Calculated properties

When Pb incorporated on the Cd sublattice in CdMg3Te4 in P-43m, #215 (alloy with an ordered atomic arrangement) is calculated with HSE06, the dNN(Pb–Te) at q = +2 is 2.88 Å, the Pb dopant offset from the lattice site at q = +2 is 0.00 Å, the dNN(Pb–Te) at q = +1 is 2.97 Å, the Pb dopant offset from the lattice site at q = +1 is 0.00 Å, the dNN(Pb–Te) at q = 0 is 3.07 Å and the Pb dopant offset from the lattice site at q = 0 is 0.01 Å.